First-principles data

Calculations on a free-standing (101) film of 6 cation layers cut from tetragonal (P42/nmc) HfO2 (indexed on a 3.6 × 3.6 × 5.2 Å cell, bare, doped with 2 Dy for Hf and 1 O vacancy per 45 Å² cell, dopants in the outermost cation layer) with one-shot HSE06 on r2SCAN+rVV10 orbitals and geometries (remark: the same calculation in r2SCAN+rVV10 missed its lab check; the doped film is only metastable; the doped film is only metastable with the dopants in the middle) yield a segregation energy from the film's middle (negative if favorable) of -0.631 eV per Dy.